rhombohedral InPd<sub>4</sub>Sc<sub>2</sub>Y [R-3m, rhombohedral], (10-10) facet, d<sub>slab</sub> = 4.0 Å by hybrid DFT (HSE06) -> computed energy band gap 0.00 eV
cubic La<sub>3</sub>CaSe<sub>4</sub> [Pm-3m, cubic] by hybrid DFT (HSE06) -> N(E) within ~0.4 eV of E<sub>F</sub> 0.420 states/eV per atom
hexagonal Hf<sub>2</sub>S [P6<sub>3</sub>/mmc, hexagonal], (11-20) facet, d<sub>slab</sub> = 6.7 Å by BEEF-vdW -> computed energy band gap 0.00 eV
TaVGe [Pnma], (010) surface, 3.4 Å film by HISS -> computed energy band gap 0.00 eV
Mn4AlC2As [P-6m2], P substituting for As, 1 in 4 by PBEsol+DMFT -> max. long-lived d moment (PM state) 1.553 Bohr magnetons, largest instantaneous d-shell magnetic moment 2.388 Bohr magnetons
tetragonal ordered Zr<sub>0.5</sub>Ti<sub>1.5</sub>Ru [P4/mmm, tetragonal] by DFT (r2SCAN) -> cell length a 3.086 Å, cell parameter along the c axis 10.18 Å
tetragonal Zn<sub>6</sub>PdCo [P4/mmm, tetragonal], Pt<sub>Pd</sub>, 1 out of 4 by PBEsol+DMFT -> max. long-lived d moment (PM state) 0.354 Bohr magnetons, largest instantaneous d-shell magnetic moment 1.326 Bohr magnetons
GeTiTe3 [R-3], sheet, 1 layer by rVV10 -> formation energy from the elements -0.23 eV per atom
monoclinic SnTiS<sub>3</sub>Se [Cm, monoclinic], 2D form, 1-layer by HISS -> computed minimum vertical band gap 1.698 eV
monoclinic Ni<sub>5</sub>Pt<sub>2</sub>Co<sub>2</sub> [C2/m, monoclinic], (100) facet, d<sub>slab</sub> = 10.2 Å by hybrid DFT (HSE06) -> computed energy band gap 0.00 eV
monoclinic Lu<sub>4</sub>SO<sub>7</sub> [Cm, monoclinic] by MACE-MPA-0+D3(BJ) (machine-learned potential) -> formation energy from the elements -2.94 eV per atom
tetragonal Ta<sub>4</sub>HfSi<sub>3</sub> [I4/mcm, tetragonal] by TM (remark: doubtful: it includes the strain energy of another functional's geometry) -> formation energy from the elements -0.66 eV per atom
orthorhombic ordered Sc<sub>0.75</sub>Ga<sub>0.25</sub>N [Pmmm, orthorhombic], Si<sub>N</sub> (site 4 of 5), 12.5% Si substitution by mTASK (remark: doubtful) -> cell spin magnetic moment 0.111 Bohr magnetons, largest single-site spin moment (m<sub>max</sub>) 0.030 Bohr magnetons
L12 Cu<sub>3</sub>Pd, Fe<sub>Cu</sub>, 1 out of 24 by hybrid DFT (HSE06) -> N(E) within ~0.4 eV of E<sub>F</sub> 0.225 states/eV per atom, spin polarization around the Fermi energy -5.06 %, cell spin magnetic moment 3.894 Bohr magnetons, largest single-site spin moment (m<sub>max</sub>) 3.578 Bohr magnetons
rhombohedral Ti<sub>4</sub>ZrN<sub>2</sub> [R-3m, rhombohedral], Fe<sub>Ti</sub> (site 2 of 2), 1 out of 16 by hybrid DFT (HSE06) -> cell spin magnetic moment 2.565 Bohr magnetons, largest single-site spin moment (m<sub>max</sub>) 3.280 Bohr magnetons
trigonal In<sub>3</sub>La<sub>9</sub>C<sub>2</sub> [P-3m1, trigonal], neutral V<sub>In</sub> (site 2 of 2), 28-atom host supercell by DFT (r2SCAN) -> average outward breathing displacement of the defect's nearest neighbours 0.037 Å, displacement d<sub>max</sub> of the most displaced host atom 0.876 Å
rhombohedral AlGa<sub>8</sub>Pd<sub>6</sub> [R-3, rhombohedral], (0001) facet, d<sub>slab</sub> = 10.3 Å by HISS -> vacuum work function 4.41 eV
tetragonal RuTa<sub>2</sub> [P4/mmm, tetragonal] by DFT (LDA) -> N(E) within ~0.2 eV of E<sub>F</sub> 0.835 states/eV per atom
tetragonal AuPd<sub>5</sub>As [P4/mmm, tetragonal] by BEEF-vdW -> N(E) within ~0.4 eV of E<sub>F</sub> 0.523 states/eV per atom
pseudolyonsite (V<sub>2</sub>Cu<sub>3</sub>O<sub>8</sub>), Ag<sub>Cu</sub> (site 2 of 2), 1 out of 6 by hybrid DFT (HSE06) (remark: not the ground state) -> computed highest occupied to lowest unoccupied eigenvalue gap 2.000 eV, cell spin magnetic moment 4 Bohr magnetons, largest single-site spin moment (m<sub>max</sub>) 0.742 Bohr magnetons
monoclinic Cu<sub>3</sub>Ag<sub>2</sub>Co<sub>2</sub> [C2/m, monoclinic], (100) facet, d<sub>slab</sub> = 8.5 Å by MACE-MPA-0 (machine-learned potential) -> surface energy per unit area 1.80 J/m²
tetragonal Sn<sub>2</sub>Pb<sub>3</sub>SSe<sub>4</sub> [I4/mmm, tetragonal], (100) facet, d<sub>slab</sub> = 6.4 Å by optB88-vdW (remark: doubtful: it includes the strain energy of another functional's geometry) -> surface energy per unit area 0.63 J/m²
Rh2ZnGe [P4/mmm], (110) surface, 8.5 Å film by SevenNet-l3i5 (machine-learned potential) -> surface energy per unit area 0.90 J/m²
orthorhombic Ni<sub>2</sub>RhSc<sub>3</sub>Si<sub>3</sub> [Amm2, orthorhombic] by PET-OMat-S (machine-learned potential) -> Hill shear modulus 72.45 GPa, aggregate Young's modulus Y (VRH) 184.6 GPa, maximum zone-centre vibrational frequency of the computational cell 375.9 1/cm, Hill-averaged Poisson ratio 0.274, isotropic aggregate V<sub>P</sub> 6.603 km/s, isotropic aggregate V<sub>S</sub> 3.684 km/s